Simulation summary

Q: What does DFT (LDA) give for the (100) face of TaMnGe<sub>4</sub> (space group C2/m) (12.2 Å film)?
A: The ⟨d<sub>NN</sub>⟩ is 2.549 angstrom, the vertical distance between the film's topmost and bottommost nuclei is 10.93 angstrom and the separation of the closest pair of atoms is 2.453 angstrom.

Q: What does DFT-PBE give for the (0001) surface of η-TiNi3 (space group P63/mmc) (10.4 Å film)?
A: The ⟨d<sub>NN</sub>⟩ is 2.483 angstrom, the vertical distance between the film's topmost and bottommost nuclei is 8.268 angstrom and the separation of the closest pair of atoms is 2.456 angstrom.